* reaction 22/5 Al3Sc(s) + ScCp2Cl(g) → 33/10 Al4C3(s) + 0.03333 Sc2C3(s) + 1/3 ScCl3(s) + 5 ScH2(s): RPBE//rev-vdW-DF2 (remark: this method missed its lab check, putting depositions too far uphill) E_elec(products) − E_elec(reactants) -1.02 eV, reaction free energy at 200 °C with each gas at 1 bar -0.35 eV, reaction free energy at 300 °C with each gas at 1 bar 0.03 eV, reaction free energy at 400 °C with each gas at 1 bar 0.40 eV
* α-cristobalite SiO2(101) with 4.9 single Si-OH groups per nm², reaction O-SiMe3* + Hf(NEtMe)4 → O-Hf(NEtMe)3* + SiMe3(NEtMe) (inhibitor's displacement; following O-H* + SiMe3(NMe2) → O-SiMe3* + HNMe2; the grafted Si is bonded to one O of the surface), in-plane supercell area 1.63 nm²: r²SCAN+rVV10 (remark: not checked against measurements; a higher saddle may lie on the way; includes a rearrangement after desorption) overall energy barrier including desorption (largest rise from any state to a later one) 2.32 eV
* loss of one I atom from adsorbed CH3I to the surface, forming CH3* and I*, on Si-terminated TaSi2(10-12): harmonic transition-state theory on r²SCAN+rVV10//rev-vdW-DF2 (remark: the same calculation in rev-vdW-DF2 missed its lab check on barriers) log10(k1/s⁻¹), forward step, T = 200 °C 5.6, log10(k1/s⁻¹), forward step, T = 300 °C 6.9, log10(k1/s⁻¹), forward step, T = 400 °C 7.8, common logarithm of the reaction probability per molecule striking the surface from the gas at 300 °C -3.1
* C diffusion along the Σ9 (114)[1-10] symmetric tilt grain boundary in bcc W: r2SCAN (remark: this method missed its lab check) segregation energy relative to the most stable site in bulk W (negative = favourable) -3.20 eV
* adsorbed SiCl4 on the silicon-terminated (210) surface of HfSi (indexed with b < c < a): rev-vdW-DF2 (remark: this method missed its lab check on binding energies) harmonic Gibbs free energy of adsorption at 10 Pa and 200 °C 0.55 eV, harmonic Gibbs free energy of adsorption at 10 Pa and 300 °C 0.78 eV, harmonic Gibbs free energy of adsorption at 10 Pa and 400 °C 1.01 eV
* amorphous Al2O3 surface with an OH density of 7.2 nm⁻², reaction O-H* + Ti(NMe2)4 → O-Ti(NMe2)3* + HNMe2 (Ti(NMe2)4 = tetrakis(dimethylamido)titanium), in-plane cell area 1.11 nm²: ωB97M-V//r²SCAN+rVV10 (remark: not checked against measurements; one patch of a glass that a learned potential made; other bonds change too; the slab has a lower form) energy of the separated products relative to the separated reactants -2.20 eV
* H-covered Si(100)-(2×1) at 1 ML (one H per dimer atom), reaction Si-H* + Si2Cl6 → Si-Si(SiCl3)Cl2* + HCl (ligand exchange on a hydrogen-ended surface; SiCl3 = trichlorosilyl), in-plane supercell area 1.18 nm²: transition-state theory on ωB97M-V//r²SCAN+rVV10 with a CCSD(T) cluster correction (remark: not checked against measurements) log10 k_ads→TS (k in s⁻¹) at 300 °C -5.2, log10 k_ads→TS (k in s⁻¹) at 400 °C -2.4
* loss of one N atom from adsorbed N2O to the Ru(0001) surface, leaving NO* and N*: harmonic transition-state theory on RPBE//rev-vdW-DF2 log10(k1/s⁻¹), forward step, T = 200 °C 12.4, log10(k1/s⁻¹), forward step, T = 300 °C 12.5, log10(k1/s⁻¹), forward step, T = 400 °C 12.5, log10(k_rev/s⁻¹) at 300 °C, per site at unit coverages -6.8, common logarithm of the reaction probability per molecule striking the surface from the gas at 300 °C -2.4
* wurtzite ZnO co-doped with Li (16.7% of cation sites) and Sc (16.7% of cation sites), stress-free, Zn32Li8Sc8O48 SQS supercell, one configuration, monodomain: r2SCAN (remark: not checked against measurements) e33 2.28 C/m², e31 -0.54 C/m², e15 -0.39 C/m², effective thin-film piezoelectric coefficient e31,f -2.25 C/m²
* amorphous oxide with a metal composition of In:Ga:Zn = 2:3:1, Ga atom (neighbours O at 1.80, 1.85 and 1.86 Å; H at 1.63 Å; nearest metal Ga at 3.07 Å; 1.63 Å from the defect) at an O vacancy holding one H (charge 0; as H on metal; the missing O was bonded to 1 In and 2 Ga; nearest metals Ga at 1.9 Å, In at 1.9 Å, Ga at 2.1 Å, Ga at 3.1 Å and Ga at 3.6 Å): HSE06 on r²SCAN geometries (remark: a learned potential made the glass; this form is never the stable one in HSE06) s-like net spin within the atom's PAW radius 0.036 electrons, l = 1 projected spin population in the atom's PAW augmentation sphere 0.049 electrons, d-orbital spin population in the atom's PAW sphere 0.009 electrons
* low-density amorphous InGaZnO4 (5.53 g/cm³), Zn atom (bonded to 4 O at 1.96 to 2.26 Å), defect-free, melt-quenched sample 4: r2SCAN (remark: such values missed their lab check; a learned potential made the glass) nuclear quadrupole coupling constant C_Q of ⁶⁷Zn 30.1 MHz, EFG asymmetry parameter η 0.27
* adsorbed Ti(N(CH3)2)Cl2 on the aluminum-terminated (110) surface of Al3Ti: r²SCAN+rVV10//rev-vdW-DF2 (remark: the same calculation in rev-vdW-DF2 missed its lab check) formation energy referenced to solid Ti and gas-phase CH4, NH3, HCl and H2 -3.07 eV
* surface-bound I2 on silicon-terminated tetragonal MoSi2(112): optB88-vdW//rev-vdW-DF2 (remark: the same calculation in rev-vdW-DF2 missed its lab check) Ead (negative = bound) -1.30 eV, ΔE_form (ref. HI(g) and H2(g)) -1.34 eV
* (10-14) CoCl2, reaction CoBr2* → Co vacancy + CoBr2(g) at a top Co atom (originally bonded to 5 Cl), 1.49 nm² slab cell: RPBE//r²SCAN+rVV10 (remark: not checked against measurements) energy change on desorption of the etch product 0.74 eV
* Nb(CH3)3 surface species on a NbSi2(10-12) slab with silicon termination: RPBE//rev-vdW-DF2 (remark: the same calculation in rev-vdW-DF2 missed its lab check; the surface itself rearranges) E_form (ref. Nb(s), CH4(g), H2(g)) 2.45 eV
* GB diffusion of S in the Σ5 (310)[001] symmetric tilt GB of fcc Ag: RPBE (remark: the same calculation in r2SCAN missed its lab check) energy of substitutional S relative to the lowest-energy S configuration there 0.00 eV, excess energy of the S_Ag–V_Ag defect complex over the most favorable S state there 0.29 eV, E(S interstitial or interstitialcy) − E(most stable S state there) 0.13 eV
* Ir(211): cyclo[CH2CH2CH2CH2CH2]* → cyclo[CH2CH2CH2CH2CH]* + H*: harmonic transition-state theory on optB88-vdW//rev-vdW-DF2 (remark: the same calculation in rev-vdW-DF2 missed its lab check on barriers) log10(k1/s⁻¹), forward step, T = 200 °C 7.9, log10(k1/s⁻¹), forward step, T = 300 °C 8.5, log10(k1/s⁻¹), forward step, T = 400 °C 9.0, log10(k_rev/s⁻¹) at 300 °C, per site at unit coverages 3.8, common logarithm of the reaction probability per molecule striking the surface from the gas at 300 °C -0.5
* amorphous SiOₓ with x = 1.75 (modelled as Si40O70), reaction Si-O + H2O → Si-OH + H-O of one molecule with one Si-O bond, at one 1.63 Å bond picked as typical, with the attacked Si bonded to 4 O, and the leaving O to 2 Si at an angle of 139° to the bond: r²SCAN+rVV10 (remark: the glass is a bond-switching model) zero-point energy correction to the pre-reaction complex energy (relative to the free gas and the empty glass) 0.08 eV
* overlayer of NH species on the ZrSi2(021) slab terminated by Si atoms (bulk axes c < a < b), slab cell with a surface area of 0.92 nm²: rev-vdW-DF2 (remark: not checked against measurements; the surface itself rearranges; at best metastable in rev-vdW-DF2; may be far too high, as forms that rebuild the surface were set aside) ΔEf per adsorbate at 17.5 nm^-2 vs. NH3(g) and H2(g), mean -0.21 eV
* (2×1)-reconstructed Si0.5Ge0.5(100) with each dimer atom capped by one H, reaction Ge-H* + SiHCl3 → Ge-Cl* + SiH2Cl2, in-plane cell area 1.22 nm²: r²SCAN+rVV10 (remark: one random arrangement of the alloy) d_Ge-Cl (new bond, product state) 2.19 Å
* amorphous oxide with a metal composition of In:Ga:Zn = 1:1:4, O atom (bonded to 2 In and 2 Zn at 2.03 to 2.18 Å), defect-free, melt-quenched sample 2: r2SCAN (remark: such values missed their lab check; a learned potential made the glass) ¹⁷O quadrupole coupling C_Q (eQV_zz/h) -2.14 MHz, EFG asymmetry parameter η 0.52
* Fe (Im-3m, cubic), tensile loading in the [100] direction, uniaxial stress state: RPBE (remark: the same calculation in PBEsol missed its lab check; functionals differ widely for this metal) ideal tensile strength σ_ideal at the first Cauchy stress maximum 9.29 GPa
* TMGa on the bare AlN(10-10) surface, 1.08 intact molecules per nm²: ωB97M-V//r²SCAN+rVV10 (remark: not checked against measurements; partly dissociated, with a bond stretched by over 18%; at best metastable, as a reacted form is lower in r2SCAN+rVV10) energy of adsorption, negative when adsorption is favorable -2.12 eV
* reaction MoCpN(CO)* → MoCpN* + CO* on Mo(110): harmonic transition-state theory on optB88-vdW//rev-vdW-DF2 (remark: the same calculation in rev-vdW-DF2 missed its lab check on barriers) log10(k1/s⁻¹), forward step, T = 200 °C 5.2, log10(k1/s⁻¹), forward step, T = 300 °C 6.7, log10(k1/s⁻¹), forward step, T = 400 °C 7.7, log10(k_rev/s⁻¹) at 300 °C, per site at unit coverages 11.9